First-principles data

rhombohedral Ni3Zn2P (R-3m) was studied in r²SCAN, where its real part of the relative permittivity at 633 nm equals -6.5 and its imaginary dielectric function ε_2(633 nm) equals 20. Within r2SCAN+rVV10, C16H12O5S (P-1) is found to have an electron density-of-states effective mass of 12 m0, a 300 K effective density of conduction-band states N_C of 1e+21 cm^-3, a CB1–CB2 separation of 0.02 eV, an effective mass (holes) of 4.9 m0, a m*_DOS,h of 5.9 m0 and an effective DOS N_v (T = 300 K) of 3.6e+20 cm^-3. tetragonal ThCoSiC (P4/nmm) was studied in r²SCAN, where its reflectivity for light of wavelength 450 nm equals 42 %, its reflectivity for light of wavelength 550 nm equals 37 %, its reflectivity for light of wavelength 633 nm equals 42 % and its reflectivity for light of wavelength 650 nm equals 42 %. Within r2SCAN+rVV10, orthorhombic BaMn2Se3 (Cmcm) is found to have an average volume per atom of 25 A^3/atom. CeMoO4Br (Pc) was studied in r2SCAN+U, where its absolute difference between majority- and minority-spin VBM energies equals 0.81 eV and its conduction band edge splitting ΔE_c between spin channels equals 0.00 eV. Within r2SCAN+U, YScCr2O6 (R3) is found to have a C11 of 342 GPa, a C12 of 167 GPa, a C13 of 120 GPa, a C33 of 207 GPa, a C44 of 106 GPa and a C14 of -12.0 GPa. Within r²SCAN, trigonal Sr2Rh12P7 (P-3) is found to have an electric field gradient V_zz at Sr of 0.82 ×10²¹ V/m², an asymmetry parameter of the electric field gradient at Sr of 0.00, an absolute value of the nuclear quadrupole coupling constant of strontium of 6.04 MHz and a highest pure quadrupole resonance frequency of strontium of 1.01 MHz. Within r²SCAN, monoclinic BaCrSeO6 (C2) is found to have a distance to the convex hull of 149 meV atom⁻¹, a cohesive energy of 4.62 eV atom⁻¹ and a ρ_calc of 4.89 g/cc.